{"formula": "LaCeH2S2", "sg": "P-6m2", "xc": "r2SCAN", "shortest Ce–H distance [Å]": 2.32, "shortest La–H distance [Å]": 2.32, "shortest Ce–S distance [Å]": 2.99}
{"formula": "Ag3OF2", "sg": "C2/m", "xc": "r2SCAN with spin–orbit coupling", "orbital moment μL of O for spins parallel to [−0.83 0 1] [μ_B]": -0.021, "μ_orb of O (spins ∥ b) [μ_B]": -0.008}
{"formula": "La3RhC4", "sg": "C2/m", "xc": "r2SCAN", "elastic stiffness constant C11 [GPa]": 250, "elastic stiffness constant C12 [GPa]": 41.5, "elastic stiffness constant C13 [GPa]": 74.3, "elastic stiffness constant C22 [GPa]": 153, "elastic stiffness constant C23 [GPa]": 69.2, "elastic stiffness constant C33 [GPa]": 127}
{"formula": "Sr(NO2)2·H2O", "sg": "P21", "xc": "r2SCAN", "electron effective mass along a [m₀]": 11, "electron effective mass along b [m₀]": 14}
{"formula": "Ba2In5As5", "sg": "Pnma", "xc": "r2SCAN+rVV10", "enthalpy of formation [eV per atom]": -0.7}
{"formula": "Au2ZnGa2", "sg": "P63/mmc", "xc": "r2SCAN", "atomic volume [A^3/atom]": 19}
{"formula": "pentahydroborite (CaB2O(OH)6·2H2O)", "xc": "r2SCAN+rVV10", "CBM effective mass [m₀]": 0.57}
{"formula": "GaTaO4", "sg": "Pbcn", "xc": "r2SCAN", "K/μ": 2.02, "longitudinal sound velocity [km s⁻¹]": 7.12, "transverse wave speed cT [km s⁻¹]": 3.89, "mean sound velocity vm [km s⁻¹]": 4.33, "TD [K]": 588, "κph,min [W/m-K]": 1.7}